DFT results

MoPtCu (P-6m2) by r2SCAN => volume 14.1 Å³/atom
IrNiSn4 (P4/mmm) by PBEsol => density of states within about 0.2 eV of the Fermi level 0.334 states/eV per atom, shear modulus (Hill average) 43.96 GPa, Young's modulus (Hill average) 116.6 GPa, elastic constant C11 165.5 GPa, elastic constant C12 89.00 GPa, elastic constant C13 79.41 GPa
LaPtGa (P63/mmc) by r2SCAN => density of states within about 0.2 eV of the Fermi level 0.680 states/eV per atom, Drude plasma energy (mean over directions) 4.349 eV, Drude plasma energy (in the basal plane) 4.159 eV, Drude plasma energy (along c) 4.706 eV, resistivity times mean free path, ρλ (mean over directions) 13.12 10⁻¹⁶ Ω m², resistivity times mean free path, ρλ (in the basal plane) 14.54 10⁻¹⁶ Ω m²
Au2Al2SSe3 (C2) by r2SCAN (remark: without LO-TO splitting) => highest zone-center phonon 392 cm-1
TiHfNiAu (P4mm) by r2SCAN => formation energy -0.39 eV/atom
Cd2SPo (I-42d) by vdW-DF2 => formation energy -0.51 eV/atom
In6GaAlSb8 (R3m) by PET-OMAD-S (machine-learned potential) (remark: without LO-TO splitting) => highest zone-center phonon 308 cm-1
Pd2AuZn3 (P4/mmm), at 2.5 GPa by HSE06 => density of states within about 0.2 eV of the Fermi level 0.204 states/eV per atom
CaPb2SnTe4 (P2/m) by PBEsol => shear modulus (Hill average) 25.05 GPa, Young's modulus (Hill average) 63.21 GPa, Poisson's ratio (Hill average) 0.262, longitudinal speed of sound in a polycrystal 3.348 km/s, transverse speed of sound in a polycrystal 1.901 km/s
HfTiAu2 (P4mm), -2.25% biaxial strain in the (001) plane, other dimensions held by HSE12 => density of states within about 0.2 eV of the Fermi level 0.337 states/eV per atom, mean Fermi velocity 6.339 10⁵ m/s, energy relative to the unstrained cell 21.35 meV/atom, mean in-plane stress, positive in tension -8.927 GPa
Mg2CdZnO4 (R3m) by r²SCAN+D4 => calculated band gap 2.14 eV
LaV2Si2C (P4/mmm) by LDA => formation energy -0.65 eV/atom
GaAlBP3 (Imm2) by HSEsol => calculated smallest direct gap 1.483 eV, hole mass (harmonic mean over directions) 0.293 m_e
NaRhSe2 (R-3m) by PET-MAD-S 1.6 (machine-learned potential) => shear modulus (Hill average) 31.73 GPa, Young's modulus (Hill average) 80.38 GPa, elastic constant C11 129.6 GPa, elastic constant C12 41.71 GPa, elastic constant C13 34.15 GPa, elastic constant C33 66.75 GPa
wulfenite (PbMoO4) by PET-MAD-S 1.6 (machine-learned potential) => mean lattice thermal conductivity at 300 K 1.224 W/(m K), lattice thermal conductivity across the c axis at 300 K 1.306 W/(m K), lattice thermal conductivity along the c axis at 300 K 1.060 W/(m K), mean lattice thermal conductivity at 300 K with a single isotope of each element 1.227 W/(m K) [experiment: thermal conductivity = 1.5 W/(m K) (scheelite, single crystal, 298 K), thermal conductivity = 1.5 W/(m K) (same along a and c), thermal conductivity = 1.5 W/(m K) (along c)]
TaSTe (F-43m) by PET-OMAD-S (machine-learned potential) => volume 23.5 Å³/atom
Ru3As2 (P-3m1) by optB88-vdW => volume 15.9 Å³/atom
L11 CuNi by r2SCAN => volume 10.9 Å³/atom
Ti6Al2N (Fm-3m) by PBEsol => Poisson's ratio (Hill average) 0.390
Hf4C3O (Cmmm) by PBEsol => calculated band gap 0.00 eV
α-Ti, (10-10)-plane biaxial strain: +2.4%, cell clamped out of plane by vdW-DF => lowest optical phonon at the zone centre (negative if imaginary) 127.5 cm⁻¹
Rb2SBr4 (I4/mmm) by PET-OMat-S (machine-learned potential) => lowest optical phonon at the zone centre (negative if imaginary) 27.25 cm⁻¹
HfThCl8 (I-4m2) by HSE06 (remark: without LO-TO splitting) => highest zone-center phonon 346 cm-1
ScNi5 (F-43m), +1.6% biaxial strain parallel to (111) by rSCAN => density of states within about 0.2 eV of the Fermi level 1.363 states/eV per atom